{"compound": "amorphous In-Ga-Zn oxide (In:Ga:Zn = 2:1:1)", "system": "O atom (neighbours In at 2.10 Å (which has 5 O), In at 2.12 Å (5 O), In at 2.25 Å (6 O), In at 2.41 Å (6 O)), defect-free, quenched sample 5, 1 eV broadening, energy scale calibrated to ZnO's measured peak", "method": "r2SCAN with a full core hole", "remark": "such values missed their lab check; a learned potential made the glass", "onset of the O K-edge absorption (where the cross-section reaches 0.25 Mb) [eV]": 531.75, "centroid of the O K-edge absorption (over 528 to 548 eV) [eV]": 537.91, "peak energy of the O K-edge absorption (1st of 2 peaks) [eV]": 533.7, "peak energy of the O K-edge absorption (2nd of 2 peaks) [eV]": 538.5}
{"compound": "MgO", "space_group": "Fm-3m", "system": "interstitial Al, charge +1, no free-carrier scattering, 1e20 defects/cm³", "method": "PBEsol (partly with r2SCAN force constants) + T-matrix and Boltzmann transport", "remark": "the same calculation in r2SCAN missed its lab check on dopants that give free carriers; the defect's scattering is probably a little low", "reduction of the lattice thermal conductivity at 300 K [%]": 45, "added thermal resistivity at 300 K [m K/kW]": 15}
{"compound": "reaction Co(EtCp)2* → Co(cyclo[C(CHCH3)CHCHCHCH])(EtCp)* + H* on Si-terminated CoSi2(111) precovered with 4.0 CH3 per nm²", "system": "1.49 nm² cell", "method": "r2SCAN+rVV10//rev-vdW-DF2", "remark": "the same calculation in rev-vdW-DF2 missed its lab check on clean surfaces' barriers; any barrier to entering the layer is left out", "energy of the transition state relative to the gas-phase reactant [eV]": 0.13}
{"compound": "wet-chemical Ge-Si bond oxidation in SiGe (GeH3-SiH3 cluster) by aqueous H2O2 containing NH3", "system": "3 further explicit waters, etchant at 1 mol/L, its parts already together, an alternative to the lowest path found, one-step oxidation", "method": "PBE0-D3(BJ)/SMD//B3LYP-D4", "remark": "this method missed its lab check; ωB97M-V's barriers for Ge and SiGe are far above those from measured etch rates", "Gibbs energy barrier at 25 °C (largest rise from the reactants or any minimum reached first) [kJ/mol]": 80.8}
{"compound": "tetragonal SrTiO3(001) (TiO2 termination), clean at the outset, carrying 5.0 adsorbed HCl per nm²", "system": "1.21 nm² cell", "method": "r2SCAN+rVV10", "remark": "a rebuilt layer, which a real surface needn't reach; from a provisional projection", "mean ICOHP of the intact back bonds to O before the modification (surface Ti bonded to 1 Cl of the added atoms) [eV]": -4.90, "mean ICOHP of the intact back bonds to O after the modification (surface Ti bonded to 1 Cl of the added atoms) [eV]": -4.66}
{"compound": "CaMgSi2O6 glass", "system": "reaction Si-O + HF → Si-F + H-O of one molecule with one Si-O bond, at one 1.62 Å bond picked for a low transition state, with the attacked Si bonded to 4 O, and the leaving O to 1 Si and 2 Mg at angles of 110° and 120° to the bond", "method": "transition-state theory on r2SCAN+rVV10", "remark": "not checked against measurements; a learned potential made the glass; other bonds change too; the highest of 2 saddles; includes the molecule's move from another atom, where it may react more easily; the attacked bond doesn't fully break; no tunnelling or back reaction", "log10 of the prefactor in s⁻¹ (including the zero-point term, 25 °C)": 13.2, "log10 of the prefactor in s⁻¹ (including the zero-point term, 400 °C)": 13.2, "log10 of the prefactor in s⁻¹ (including the zero-point term, 900 °C)": 13.3}
{"compound": "bare TiN(100) surface", "system": "surface Ti atom (bonded to 5 N, and to Cl of the adsorbate; level with the adsorbate-free surface's top heavy atom; one of 5 alike) beside reacted WCl6 (split into Cl4W (on N and Ti) and 2 × Cl (on Ti)), coverage 0.86 per nm²", "method": "r2SCAN ΔSCF on r2SCAN+rVV10 geometries", "remark": "its lab check passed, but had no case like this; its calibration, in a metal, may not carry over; other products may be lower", "core-level Ti 2p3/2 binding energy (from the Fermi level, calibrated to one measured line) [eV]": 455.01}
{"compound": "monoclinic ZrO2", "space_group": "P2_1/c", "system": "La–Si complex (La(Zr)–Si(Zr)), charge -1, C1 symmetry, local vibrational mode: the highest of 3, mainly a stretch of O-Si", "method": "DFT-r2SCAN", "remark": "its lab check passed, but had no case like this", "isotope shift of the harmonic wavenumber (³⁰Si in place of ²⁸Si at the defect's Si) [cm-1]": -5.8, "isotope shift of the harmonic wavenumber (¹⁸O in place of ¹⁶O at an O 1.62 Å from the defect's Si) [cm-1]": -37.8}